Ti2VO5 in C2/c was studied in PET-OMat corrected by r²SCAN, where its difference between the largest and the smallest expansion along the cell's axes, from 300 K to 1200 K, in dynamics under a potential corrected by DFT equals 3.5 10⁻⁶/K and its size of the mean linear thermal expansion from 300 to 1200 K equals 8.7 10⁻⁶/K. Within PET-OMat corrected by r²SCAN+U, Sr12Zn2Co6O25 in C2/m is found to have a difference between the largest and the smallest expansion along the cell's axes, from 300 K to 1200 K, in dynamics under a potential corrected by DFT of 4.2 10⁻⁶/K and a size of the mean linear thermal expansion from 300 to 1200 K of 20.2 10⁻⁶/K. Within PET-OMat corrected by r²SCAN+U, cobalt(II) arsenate in P21/c is found to have a difference between the largest and the smallest expansion along the cell's axes, from 300 K to 1200 K, in dynamics under a potential corrected by DFT of 6.1 10⁻⁶/K and a size of the mean linear thermal expansion from 300 to 1200 K of 13.1 10⁻⁶/K. CoNb2(P2O7)3 in P21/c was studied in PET-OMat corrected by r²SCAN+U, where its difference between the largest and the smallest expansion along the cell's axes, from 300 K to 1200 K, in dynamics under a potential corrected by DFT equals 13.7 10⁻⁶/K and its size of the mean linear thermal expansion from 300 to 1200 K equals 10.9 10⁻⁶/K. Within PET-MAD corrected by r²SCAN, scheelite hafnium germanate is found to have a difference between the largest and the smallest expansion along the cell's axes, from 300 K to 1200 K, in dynamics under a potential corrected by DFT of 4.0 10⁻⁶/K and a size of the mean linear thermal expansion from 300 to 1200 K of 7.35 10⁻⁶/K. perovskite gadolinium orthogallate was studied in PET-OMat corrected by r²SCAN, where its difference between the largest and the smallest expansion along the cell's axes, from 300 K to 1200 K, in dynamics under a potential corrected by DFT equals 7.5 10⁻⁶/K and its size of the mean linear thermal expansion from 300 to 1200 K equals 11.6 10⁻⁶/K. Within PET-OMat corrected by r²SCAN, monazite terbium orthophosphate is found to have a difference between the largest and the smallest expansion along the cell's axes, from 300 K to 1200 K, in dynamics under a potential corrected by DFT of 2.5 10⁻⁶/K and a size of the mean linear thermal expansion from 300 to 1200 K of 11.11 10⁻⁶/K.